First-principles data

Task: estimate the PBE result for wurtzite CSi.
Answer: lattice parameter a 3.091 angstrom, c lattice constant 5.072 angstrom, ρ 3.174 g/cm3, mean NN distance 1.892 angstrom, min. Si–1NN distance 1.892 angstrom and first-shell Si bond distance (max.) 1.906 angstrom
In the lab, it shows a = 3.08 Å (2H, approximate value) and a density of 3.2 g/cm³ (2H wurtzite, single crystal, X-ray density, X-ray diffraction).

Q: What does PBEsol give for CoIrNi2Si4 [No. 6] (+1.2% biaxial strain in the (001) plane)?
A: The lattice parameter a is 5.310 angstrom, the lattice constant b is 3.283 angstrom, the c lattice constant is 5.744 angstrom, the ρ is 7.975 g/cm3, the mean NN distance is 2.299 angstrom and the min. Co–1NN distance is 2.302 angstrom.

Q: What does r²SCAN give for C2N4NbTa5 [No. 8] (+3% uniaxial strain along [001])?
A: The lattice parameter a is 10.48 angstrom, the lattice constant b is 5.826 angstrom, the c lattice constant is 5.405 angstrom, the ρ is 12.59 g/cm3, the mean NN distance is 2.102 angstrom and the min. Ta–1NN distance is 2.053 angstrom.

Task: estimate the PBEsol result for KCuMnS2 [I-4m2].
Answer: lattice parameter a 3.881 angstrom, c lattice constant 13.12 angstrom, ρ 3.725 g/cm3 and mean NN distance 2.574 angstrom

Q: What does LDA give for Cs2Tl2Br3F3 [R3m]?
A: The lattice parameter a is 7.311 angstrom, the c lattice constant is 17.49 angstrom, the ρ is 5.976 g/cm3 and the mean NN distance is 2.581 angstrom.

Task: estimate the PBEsol result for As2In4NP [No. 111] (at 2 GPa).
Answer: lattice parameter a 5.698 angstrom, c lattice constant 5.717 angstrom, ρ 5.852 g/cm3 and mean NN distance 2.352 angstrom

Q: What does PBE give for MgMn2Se3 [No. 63] (-1.5% biaxial strain in the (001) plane)?
A: The lattice parameter a is 3.764 angstrom, the lattice constant b is 19.58 angstrom, the c lattice constant is 6.345 angstrom, the ρ is 5.272 g/cm3, the mean NN distance is 2.678 angstrom and the min. Se–1NN distance is 2.664 angstrom.

Task: estimate the PBEsol result for CoFe2Ir3Pt2 [No. 25] (-3% biaxial strain in the (010) plane).
Answer: lattice parameter a 3.599 angstrom, lattice constant b 3.917 angstrom, c lattice constant 7.299 angstrom, ρ 18.36 g/cm3, mean NN distance 2.534 angstrom and min. Fe–1NN distance 2.514 angstrom

Task: estimate the PBE result for GaIn3Se4 [No. 97] (at 0.5 GPa).
Answer: lattice parameter a 7.973 angstrom, c lattice constant 6.798 angstrom, ρ 5.610 g/cm3, mean NN distance 2.826 angstrom and Se-site bond length averaged over the 2 nearest neighbours 2.638 angstrom

Task: estimate the r²SCAN result for Si3C2Ge [P3m1].
Answer: lattice parameter a 3.261 angstrom, c lattice constant 8.547 angstrom, ρ 3.816 g/cm3 and mean NN distance 1.967 angstrom

Q: What does PBE give for L12 AuCu3 [Pm-3m]?
A: The lattice parameter a is 3.782 angstrom, the ρ is 11.90 g/cm3 and the mean NN distance is 2.674 angstrom.
Experimentally, it has a = 3.743 Å (L1_2, 293 K).

Task: estimate the PBEsol result for MgZnO2 [R3m] (+1.6% biaxial strain in the (0001) plane).
Answer: lattice parameter a 3.283 angstrom, c lattice constant 31.15 angstrom, ρ 4.170 g/cm3, mean NN distance 1.982 angstrom, min. Zn–1NN distance 1.979 angstrom and first-shell Zn bond distance (max.) 1.996 angstrom

Task: estimate the PBEsol result for GeNbSi3W [No. 38] (+2.4% biaxial strain in the (100) plane).
Answer: lattice parameter a 4.577 angstrom, lattice constant b 4.714 angstrom, c lattice constant 8.268 angstrom, ρ 8.073 g/cm3, mean NN distance 2.658 angstrom and min. Nb–1NN distance 2.652 angstrom

Task: estimate the r²SCAN result for AgCu3O2 [Cmce] (-1% biaxial strain in the (001) plane).
Answer: lattice parameter a 5.725 angstrom, lattice constant b 6.773 angstrom, c lattice constant 8.773 angstrom, ρ 6.453 g/cm3, mean NN distance 1.884 angstrom and min. O–1NN distance 1.823 angstrom

Q: What does r²SCAN give for AlBi2O6Sc [No. 123] (at 16 GPa)?
A: The lattice parameter a is 3.836 angstrom, the c lattice constant is 7.540 angstrom, the ρ is 8.771 g/cm3, the mean NN distance is 2.017 angstrom, the min. Bi–1NN distance is 2.647 angstrom and the first-shell Bi bond distance (max.) is 2.732 angstrom.

Task: estimate the PBE result for AlGaP2 [No. 156] (-1% biaxial strain in the (0001) plane).
Answer: lattice parameter a 3.843 angstrom, c lattice constant 6.414 angstrom, ρ 3.212 g/cm3, mean NN distance 2.365 angstrom, min. Al–1NN distance 2.362 angstrom and first-shell Al bond distance (max.) 2.388 angstrom